Computed values

Pb4CdTe5 [C2/m] was studied in GGA-PBEsol (remark: doubtful: it relaxed to a cell whose proportions differ from the given one's by over 8%), where its lowest optical phonon at the zone centre (negative if imaginary) equals 32.66 cm⁻¹.
TiAl12 [Im-3] was studied in PET-OMat-S (machine-learned potential), where its lowest optical phonon at the zone centre (negative if imaginary) equals 126.7 cm⁻¹.
Within PET-OMat-S (machine-learned potential), TiFe2Rh [F-43m] is found to have a lowest optical phonon at the zone centre (negative if imaginary) of 201.5 cm⁻¹.
Within GGA-PBEsol, HfTi4C5 [I4/mmm] is found to have a lowest optical phonon at the zone centre (negative if imaginary) of 128.5 cm⁻¹.
Within PET-MAD-S 1.6 (machine-learned potential), AgCd2AlSe4 [I-42m] is found to have a lowest optical phonon at the zone centre (negative if imaginary) of 35.21 cm⁻¹.
In3Al2P4As [Imm2] was studied in GGA-PBEsol, where its lowest optical phonon at the zone centre (negative if imaginary) equals 51.48 cm⁻¹.
Ca3Ni2Ga4 [C2/m] was studied in GGA-PBEsol, where its lowest optical phonon at the zone centre (negative if imaginary) equals 44.52 cm⁻¹.
La2RuAlO6 [R-3] was studied in GGA-PBEsol, where its lowest optical phonon at the zone centre (negative if imaginary) equals 66.46 cm⁻¹.
Within GGA-PBEsol, CoPt2Cu [R-3m] is found to have a lowest optical phonon at the zone centre (negative if imaginary) of 61.65 cm⁻¹.
ZrIrP [Pnma] was studied in PET-OMat-S (machine-learned potential), where its lowest optical phonon at the zone centre (negative if imaginary) equals 80.16 cm⁻¹.
FrNa2P [Pmmn] was studied in GGA-PBEsol, where its lowest optical phonon at the zone centre (negative if imaginary) equals 33.67 cm⁻¹.
Fe2Co2Ni [I4mm] was studied in PET-OMat-S (machine-learned potential), where its lowest optical phonon at the zone centre (negative if imaginary) equals 101.6 cm⁻¹.
Within PET-OMAD-S (machine-learned potential), YPdBi2 [P4/nmm] is found to have a lowest optical phonon at the zone centre (negative if imaginary) of 37.23 cm⁻¹.
MgScGa [P-62m] was studied in MACE-MPA-0 (machine-learned potential), where its lowest optical phonon at the zone centre (negative if imaginary) equals 112.2 cm⁻¹.
Re2SeTe3 [P-1] was studied in SevenNet-0+D3(BJ) (machine-learned potential), where its lowest optical phonon at the zone centre (negative if imaginary) equals 28.47 cm⁻¹.
Within GGA-PBEsol, ScRuCoP2 [I-4m2] is found to have a lowest optical phonon at the zone centre (negative if imaginary) of 144.5 cm⁻¹.
Within MACE-MPA-0 (machine-learned potential), Rh4Pt5Zn [P4/mmm] is found to have a lowest optical phonon at the zone centre (negative if imaginary) of 41.65 cm⁻¹.
Within GGA-PBEsol, Ca2Zn3Al [P63/mmc] is found to have a lowest optical phonon at the zone centre (negative if imaginary) of 84.23 cm⁻¹.
V2FePt6 [P-62m] was studied in SevenNet-0 (machine-learned potential) (remark: not the ground state), where its lowest optical phonon at the zone centre (negative if imaginary) equals 24.96 cm⁻¹.
Within MACE-MPA-0 (machine-learned potential), YPt2Al [P6_3/mmc] is found to have a lowest optical phonon at the zone centre (negative if imaginary) of 57.60 cm⁻¹.
Within PET-OMat-S (machine-learned potential), LaRh2SbAs [P4/nmm] is found to have a lowest optical phonon at the zone centre (negative if imaginary) of 61.28 cm⁻¹.
Ni7Al3 [C2/m] was studied in MACE-MPA-0 (machine-learned potential), where its lowest optical phonon at the zone centre (negative if imaginary) equals 103.5 cm⁻¹.
Within GGA-PBEsol, ZrAuZn2 [Fm-3m] is found to have a lowest optical phonon at the zone centre (negative if imaginary) of 99.86 cm⁻¹.
LaCuAlSi2 [I-4m2] was studied in PET-OMat-S (machine-learned potential), where its lowest optical phonon at the zone centre (negative if imaginary) equals 67.16 cm⁻¹.